| Compound | Symmetry | System | Functional | Remark | Electron affinity [eV] |
|---|---|---|---|---|---|
| bismuth selenobromide (BiSeBr) | P3m1 | two-dimensional structure, 1 layer thick | TPSS | doubtful | 4.56 |
| VSe2H | R3m | two-dimensional structure, 5-layer stack | r²SCAN | doubtful | 4.48 |
| Al2SSe2 | Imm2 | (010) surface, 11.3 Å film | DFT-LDA | - | 4.24 |
| Mg2HgZnS4 (100) | I-42m | film thickness 14.2 Å | GGA-PBEsol | - | 4.17 |
| α-quartz germanium oxide (10-11) | P3121 | film thickness 10.3 Å | HSE | - | 6.18 |
| CsInBr3 | Fm-3m | (110) surface, 8.0 Å film | HSE | - | 3.59 |
| CdZn4S2Se3 (11-20) | R3m | film thickness 7.9 Å | DFT-LDA | - | 4.13 |
| In2Sb2Se3Te3 | C2/m | sheet, 2 layers | MVS | - | 4.53 |
| CdSn3Se4 (110) | P4/mmm | film thickness 5.9 Å | BLYP | - | 3.39 |
| Ba2CdB2O6 | - | (100)-cut slab, film thickness ~8 Å | HSE12s | - | 1.02 |
| AlSiP3 (100) | Pnma | film thickness 5.9 Å | PBEsol+D3(BJ) | doubtful: the cells may differ in a second way, such as a distortion that only some of them made, so their differences needn't come from the stated change | 4.10 |
| SrInBF6 | P1 | two-dimensional structure, 1 layer thick | HSE | doubtful | 3.30 |
| CuSO4 | P-42c | (101) surface, 3.9 Å film | GGA-PBEsol | - | 6.87 |
| Na2HgSe2 (100) | I4/mmm | film thickness 10.6 Å | DFT-LDA | - | 3.75 |
| InAl3P3As (010) | Cm | film thickness 9.9 Å | N12-SX | - | 4.21 |
| Sb2SSeI2 | Pm | sheet, 3 layers | PBEsol+D3(BJ) | doubtful | 4.60 |